Computed values

- lithium dititanate (space group Ccc2): r2SCAN hydrostatic charge constant (dh) 0.1 pC/N, lowest eigenvalue of the piezoelectric strain tensor d_3jk (field along polar axis 3) -4.2 pC/N, largest shear component of the piezoelectric tensor dij 9.6 pC/N, largest squared coupling factor of the thickness-shear mode 4.1 %